Simulation summary

According to PBEsol, AgKBr2 [P-3m1] has a lowest optical phonon at the zone centre (negative if imaginary) of 62.55 cm⁻¹, a mean electronic relative permittivity of 3.860, a long-wavelength refractive index (mean over directions) of 1.965 and a birefringence (extraordinary less ordinary index) of -0.099. At the PBE+D3(BJ) level, AlOCl [Pmmn] (under uniaxial strain of +2% in the [100] direction) shows a lowest optical phonon at the zone centre (negative if imaginary) of 120.6 cm⁻¹. At the PET-OMat-S (machine-learned potential) level, In2GaSb3 [Imm2] shows a lowest optical phonon at the zone centre (negative if imaginary) of 35.81 cm⁻¹. According to MACE-MPA-0 (machine-learned potential), Ni3Ru4 [I4/mmm] has a lowest optical phonon at the zone centre (negative if imaginary) of 75.49 cm⁻¹. At the PBEsol level, cubic TiSrO3 shows a lowest optical phonon at the zone centre (negative if imaginary) of -62.97 cm⁻¹. According to MACE-MPA-0 (machine-learned potential), ordered Sn0.5Ge0.5O2 [Cmmm] (+1.8% [001]/[010] shear strain) has a lowest optical phonon at the zone centre (negative if imaginary) of 123.5 cm⁻¹. According to PET-OMAD-S (machine-learned potential), ordered Ge1.5Si1.5N4 [P-6] (ε_biax = +1% in the (0001) plane) has a lowest optical phonon at the zone centre (negative if imaginary) of 121.4 cm⁻¹. At the PET-OMat-S (machine-learned potential) level, SrAuH3 [Pm-3m] shows a lowest optical phonon at the zone centre (negative if imaginary) of 82.23 cm⁻¹. According to CHGNet 0.3.0 (machine-learned potential), ZrNbCN [P4/mmm] (-0.5% uniaxial strain along [001]) has a lowest optical phonon at the zone centre (negative if imaginary) of -37.84 cm⁻¹. According to WC, LiSrGaP2 [I-4m2] (+2% uniaxial strain along [110]) has a lowest optical phonon at the zone centre (negative if imaginary) of 68.96 cm⁻¹. According to PBEsol, In2BSbAs2 [Imm2] has a lowest optical phonon at the zone centre (negative if imaginary) of 50.41 cm⁻¹. At the PBEsol level, MnFePtAl [F-43m] shows a lowest optical phonon at the zone centre (negative if imaginary) of 188.9 cm⁻¹. According to MACE-MPA-0 (machine-learned potential), AlGa4InSb6 [P3m1] has a lowest optical phonon at the zone centre (negative if imaginary) of 27.23 cm⁻¹. At the PET-OMAD-S (machine-learned potential) level, YRbS2 [R-3m] (ε_biax = +1% in the (11-20) plane) shows a lowest optical phonon at the zone centre (negative if imaginary) of 71.76 cm⁻¹. At the PBEsol level, wurtzite HgTe (at the lattice parameters of CdTe) shows a lowest optical phonon at the zone centre (negative if imaginary) of 16.99 cm⁻¹. At the MACE-MPA-0 (machine-learned potential) level, ZrSiS [P4/nmm] (+1% biaxial strain in (001), no Poisson relaxation) shows a lowest optical phonon at the zone centre (negative if imaginary) of 137.5 cm⁻¹. According to PBE, wurtzite CdS [P63mc] has a lowest optical phonon at the zone centre (negative if imaginary) of 43.42 cm⁻¹. According to PBE, CsSbF6 [R-3] has a lowest optical phonon at the zone centre (negative if imaginary) of 31.27 cm⁻¹. According to LDA, L10 PtFe [P4/mmm] (ε_biax = -0.5% in the (001) plane) has a lowest optical phonon at the zone centre (negative if imaginary) of 169.6 cm⁻¹. At the PBEsol level, GaTaC2 [P63mc] shows a lowest optical phonon at the zone centre (negative if imaginary) of 55.05 cm⁻¹. At the PBEsol level, a 2D form of GeSb2Te4 shows a lowest optical phonon at the zone centre (negative if imaginary) of 35.19 cm⁻¹. According to MACE-MPA-0 (machine-learned potential), In3AsSb2 [Imm2] has a lowest optical phonon at the zone centre (negative if imaginary) of 45.85 cm⁻¹. At the GFN1-xTB (tight binding) level, ordered GaP0.5As0.5 [R3m] (at the lattice parameters of In2PAs) shows a lowest optical phonon at the zone centre (negative if imaginary) of 65.95 cm⁻¹. According to PET-OMAD-S (machine-learned potential), WHf3Ge3Si5 [P2] has a lowest optical phonon at the zone centre (negative if imaginary) of 83.87 cm⁻¹.